DFT results

[r2SCAN] Cu2N2ICl (No. 31): gravimetric O2 uptake in the first step = 2.3 %
[r2SCAN+rVV10] Se2S (No. 5): gravimetric O2 uptake in the first step = 16.8 %